Calculated properties

Task: estimate the result of a mean-field microkinetic model on optB88-vdW//rev-vdW-DF2 (worse than guessing on published processes) for thermal ALD of copper on Cu(111) with [CuCl]3 as the precursor and B2H6 as the co-reactant (doses: 10 Pa for 2 s then 100 Pa for 10 s, with 5 s purges) (remark: this model missed its lab check; growth may be false or begin too cold, as the functionals may put it too far downhill; self-limited growth, with solid B favoured).
Answer: net per-cycle Cu growth at 200 °C 7.8 atoms/nm² and net per-cycle Cu growth at 400 °C 8.5 atoms/nm²